Simulation summary

According to r2SCAN + Landauer transport, H solute at the Σ9 (114)[1-10] STGB in bcc W (solute in interstitial positions, 2.35 per nm² of boundary area) (remark: this method missed its lab check on pure metals' clean boundaries; may not be converged) has an additional specific resistance due to the solute of -0.010 fΩ m², a resistance-area product of 1.32 fΩ m², a ⟨R⟩, average electron reflection probability of 53.4 % and a Landauer conductance per unit area of 0.4055 ×10¹⁵ S/m².

At the PBEsol + Landauer transport level, Zn substituting for Al at the (112)[1-10] symmetric tilt grain boundary in θ-CuAl2 (with 1.21 solute atoms per square nanometre) (remark: the same calculation in r2SCAN missed its lab check on pure metals' clean boundaries; may include another fault beside the boundary; a lower structure may exist; may not be converged) shows an additional specific resistance due to the solute of -0.011 fΩ m², a resistance-area product of 0.505 fΩ m², a ⟨R⟩, average electron reflection probability of 34.2 % and a Landauer conductance per unit area of 0.6767 ×10¹⁵ S/m².